bare MgO(100) surface, surface Mg atom (bonded to 5 O, and to O of the adsorbate; 0.1 Å above the adsorbate-free surface's top heavy atom) beside intact adsorbed EtOH, adsorbate coverage of 0.71 per nm² by r²SCAN on r²SCAN+rVV10 geometries -> ground-state partial charge on Mg from Bader analysis 1.68 e, QTAIM charge of Mg in the presence of the core hole, including the hole's charge 2.29 e